Computed values

Ga1 H6 K2 Na1 [No. 225]; DFT (PBEsol); bulk modulus: 29 GPa
Ca1 Fe1 N1 P1 [No. 129]; MACE-MPA-0 (machine-learned potential); bulk modulus: 151 GPa
HfSe5 [Cmcm]; SevenNet-l3i5+D3(BJ) (machine-learned potential); bulk modulus: 27 GPa
Ag1 Cl3 Rb1 [No. 15]; SevenNet-l3i5 (machine-learned potential) (remark: doubtful: it relaxed to a cell whose proportions differ from the given one's by over 8%); bulk modulus: 12 GPa
Ag2 Cu1 P1 S4 [No. 82]; DFT (PBEsol); bulk modulus: 76 GPa
Ag3Cu [R-3m]; DFT (PBEsol); bulk modulus: 127 GPa
Co4 Ge2 La3 Sc1 Si2 [No. 107]; DFT (PBEsol) (remark: doubtful: it relaxed to a cell whose proportions differ from the given one's by over 8%); bulk modulus: 70 GPa
Co3 Ga2 Ge2 [No. 71]; r2SCAN meta-GGA; bulk modulus: 161 GPa
Cl1 P1 Zn2 [No. 122]; DFT (PBEsol); bulk modulus: 50 GPa
Br4 Cs2 In1 K1 [No. 139]; r2SCAN meta-GGA; bulk modulus: 14 GPa
Ag1 Pd10 Zn1 [No. 12]; r2SCAN meta-GGA; bulk modulus: 172 GPa
H1 In1 K1 [No. 166]; PET-MAD-S 1.6 (machine-learned potential); bulk modulus: 20 GPa
Sc2In2GaN5 [Immm]; DFT (PBEsol); bulk modulus: 197 GPa
Au2 Sb1 Sr2 [No. 127]; PET-MAD-S 1.6 (machine-learned potential); bulk modulus: 46 GPa
Bi1 Mg1 N4 Sb1 Zn1 [No. 7]; MACE-MPA-0+D3(BJ) (machine-learned potential) (remark: doubtful: it relaxed to a cell whose proportions differ from the given one's by over 8%); bulk modulus: 123 GPa
Ga5 Ti5 Zn2 [No. 12]; DFT (PBEsol); bulk modulus: 123 GPa